DFT results

formula, symmetry, case, theory, remark, result
HfO4Zr, "Pc, no. 7", "pair made of La substituting for Hf and Y substituting for Hf, atomically ordered alloy", r²SCAN, -, transition level above valence band (0/-2) 0.36 eV
KMgP3O9, P-6c2, "interstitial K, in the growth that favours it most", r2SCAN with HSE06 band edges, further charges may be stable, formation energy with Fermi level at valence band top (charge +1) -2.21 eV